Computed values

compound	space group	system	method	remark	result	expt.
MnFe2B3	Cmcm	-	r²SCAN	-	E_f -0.33 eV/atom	-
WS2	P-6m2	-	HSE06+D3	-	E_f -0.86 eV/atom	WS2 (P63/mmc): formation enthalpy -62 kcal/mol, or -0.896 eV/atom (298 K)
CoAsTe	P213	-	HSE	-	theoretical minimum direct band gap 1.16 eV	-
AsO2	Pnma	-	HSE	-	theoretical minimum direct band gap 5.73 eV; theoretical electronic band gap E_g with SOC included 5.53 eV	-
BaGd4Si3O13	P63	-	r²SCAN	-	E_f -3.49 eV/atom	-
RbPtBi	I4/mmm	-	r2SCAN+rVV10	-	E_f -0.08 eV/atom	-
TiFeCo2	P4/mmm	no spin	r²SCAN	-	cell volume per atom 11.2 Å³ per atom	-
Ag3CrF6	P21/c	-	r²SCAN	-	E_f -1.97 eV/atom	-
Cs7K2Ag3As2I6	R-3m	-	r2SCAN+rVV10	-	ρ 4.71 g/cm3; energy relative to competing phases 23 meV/atom; cohesion energy 2.81 eV/atom	-
monoclinic fergusonite-type HoNbO4	-	-	r²SCAN	-	E_f -3.49 eV/atom	-
Tl4SiCS6	P-1	-	r2SCAN+rVV10	-	cell volume per atom 24.9 Å³ per atom	-
Cs2Ta3W3Te4S8	Pmm2	-	r²SCAN	-	shear modulus G 20 GPa; modulus of elasticity in tension 51 GPa	-
Sr3Ir2O9(10-14) slab	R-3c	-	r²SCAN	-	surface formation energy 0.68 J m⁻²	-
ZrFeSb	F-43m	-	r²SCAN	-	shear modulus G 71 GPa; modulus of elasticity in tension 176 GPa	-
Mo2Co3Si	P63/mmc	-	r²SCAN	the magnetic order is undecided	maximum atomic magnetic moment μ_max 0.71 μ_B; μ_0M 0.11 T; absolute value of the spin polarization at E_F 19 %; min(E_non-FM) − E_FM -1 meV per magnetic atom	-
Mo2GeB2(210) slab	P4/mbm	-	r²SCAN	-	work function φ 4.62 eV	-
LiAlS2	I-42d	-	r²SCAN	-	ρ 2.06 g/cm3; cohesion energy 4.24 eV/atom	-
MgBAsO5	P21/c	neutral vacant oxygen site (Va_O)	r²SCAN	-	net magnetic moment of the vacancy supercell relative to the pristine supercell 0.00 μ_B	-
Zn4GaAl5Se12	P1	-	r²SCAN	-	shear modulus G 22 GPa; modulus of elasticity in tension 54 GPa	-
MoNi14Si	P4/mmm	-	r²SCAN	the magnetic order is undecided	maximum atomic magnetic moment μ_max 0.92 μ_B; μ_0M 0.00 T; absolute value of the spin polarization at E_F 0.00 %; min(E_non-FM) − E_FM -3 meV per magnetic atom	-
Ga4SnO7(100) slab	Pmn21	-	r²SCAN	-	surface formation energy 0.85 J m⁻²	-
LiMg4CoF12(310) slab	P21212	-	the study of adsorption in HSE06+D4 (starting from r2SCAN's structures)	-	energy of adsorption of CO from the D4-corrected HSE06 hybrid functional -0.69 eV	-
YIn3Se6	R3	-	DD-RSH-CAM with spin-orbit coupling	-	theoretical DD-RSH-CAM direct–fundamental gap difference E_g,dir − E_g 0.09 eV	-
Hf4Si3As5	P-42m	-	r²SCAN	-	net magnetic moment μ 0.00 μ_B/atom	-
Sc2Pt2SnSb(110) slab	P-4m2	-	r²SCAN	-	work function φ 4.23 eV	-
Rb2MgSiTe2Se2	Fmm2	-	HSE	-	theoretical energy band gap 2.59 eV	-
Zr5CN4	R-3m	(01-15) surface	r²SCAN	-	surface formation energy 2.05 J m⁻²	-
MnGa	Pnma	(102) surface	r²SCAN	-	work function φ 4.37 eV	-
ZnFeCr4O8(103) slab	F-43m	-	r²SCAN	may be polar	surface formation energy 1.79 J m⁻²	-
TlVO3	Pbcm	-	r2SCAN+rVV10	-	E_f -2.13 eV/atom	-
Na4TiTeSe3	P21	-	HSE	-	theoretical energy band gap 2.46 eV	-
Pb5Zr12N8(0001) slab	P-6m2	-	r²SCAN	-	surface formation energy 0.09 J m⁻²	-